First-principles data

Calculations on one impact of a neutral 25 eV Ar atom on Si(100)-(2×1), with one F on each dimer atom (incident along the normal, aimed at a point 0.1 Å from the middle of the widest gap between the top atoms, on a line that passes 1.89 Å from Si 1.2 Å below the top and 0.15 Å from Si 2.5 Å below the top, slab at 0 K, depths below the host's highest atom, negative above it) with r2SCAN molecular dynamics (remark: the slab is thin for this impact; one trajectory, not a mean) yield a depth of the projectile (at 1.2 fs) of -3.39 Å, a depth of the projectile (at 7.1 fs) of -2.74 Å, a depth of the projectile (at 13 fs) of -2.09 Å, a depth of the projectile (at 18.9 fs) of -1.44 Å, a depth of the projectile (at 24.9 fs) of -0.79 Å and a depth of the projectile (at 31 fs) of -0.14 Å. With r2SCAN molecular dynamics, we obtain for one impact of a neutral 14.3 eV Xe atom on clean Pt(111) (impact at 45° to the surface normal on a slab at 0 K, incoming line at perpendicular distances of 0.44 and 1.89 Å from two uppermost Pt atoms, depth positive below the highest host atom and negative above) (remark: one trajectory, not a mean) a depth of the projectile (at 91.1 fs) of -1.60 Å, a depth of the projectile (at 95.2 fs) of -1.58 Å, a depth of the projectile (at 142.1 fs) of -2.35 Å, a depth of the projectile (at 165.1 fs) of -2.84 Å, a depth of the projectile (at 188 fs) of -3.33 Å and a depth of the projectile (at 233.9 fs) of -4.31 Å.